First-principles data

1. monoclinic PdMoO4 [P2/c]: mTASK density of states within about 0.4 eV of the Fermi energy 0.386 states/eV per atom
2. hexagonal La6CuAuAl6Si4 [P-62m]: PBEsol density of states within about 0.4 eV of the Fermi energy 0.475 states/eV per atom
3. tetragonal WPtNi4Si6 [P4mm]: r2SCAN density of states within about 0.4 eV of the Fermi energy 0.303 states/eV per atom
4. hexagonal FeGa2Al6 [P-62m], FM configuration: LDA (VWN) density of states within about 0.4 eV of the Fermi energy 0.356 states/eV per atom, spin polarisation near the Fermi level -0.13 %, largest single-site spin moment (m_max) 0.331 μB
5. trigonal MoZrSeTe3 [P3m1]: r2SCAN+rVV10 density of states within about 0.4 eV of the Fermi energy 0.274 states/eV per atom
6. tetragonal ordered MnPt5As0.5P0.5 [I4/mmm], AFM stacking of FM (101) layers: HSE06 density of states within about 0.4 eV of the Fermi energy 0.344 states/eV per atom, largest single-site spin moment (m_max) 4.503 μB, energy difference ΔE with respect to the ferromagnetically initialised state 49.30 meV per Mn atom
7. tetragonal TaW2Mo5 [P42/mmc]: MS1 density of states within about 0.4 eV of the Fermi energy 0.459 states/eV per atom, energy relative to the ordered I4/mmm structure 0.901 meV/atom
8. TaNb5W4Mo2 [I4mm]: MGGAC density of states within about 0.4 eV of the Fermi energy 0.729 states/eV per atom
9. tetragonal Fe4CoNi15 [P4/mmm], at 3 gigapascals: HSE06 density of states within about 0.4 eV of the Fermi energy 0.216 states/eV per atom, spin polarisation near the Fermi level -6.37 %, largest single-site spin moment (m_max) 3.534 μB
10. Pd2Zn [Pnma]: PBEsol (remark: doubtful: the average over energy may be far from the value at the Fermi level itself, and can even change the other way) density of states within about 0.4 eV of the Fermi energy 0.383 states/eV per atom
11. orthorhombic Au5In2 [Cccm]: HSE06 density of states within about 0.4 eV of the Fermi energy 0.264 states/eV per atom
12. VWS3Se [P3m1], at 8 GPa: HSE06+D3(BJ) density of states within about 0.4 eV of the Fermi energy 0.094 states/eV per atom, spin polarisation near the Fermi level -36.44 %, largest single-site spin moment (m_max) 1.008 μB
13. monoclinic Pt10NiPd [P2/m]: PBEsol density of states within about 0.4 eV of the Fermi energy 1.172 states/eV per atom, spin polarisation near the Fermi level -4.02 %, largest single-site spin moment (m_max) 0.362 μB
14. rhombohedral Ta7Ag6 [R-3m]: optB88-vdW density of states within about 0.4 eV of the Fermi energy 0.827 states/eV per atom
15. trigonal CrV2MoN4 [P-3m1], ordered P-3m1 structure with 18% unlike-atom pairs: PBEsol density of states within about 0.4 eV of the Fermi energy 0.384 states/eV per atom, configurational energy relative to the ordered P3m1 structure containing 9% unlike pairs -36.64 meV/atom
16. cubic NaLuRhSb [P-43m]: SCAN density of states within about 0.4 eV of the Fermi energy 0.334 states/eV per atom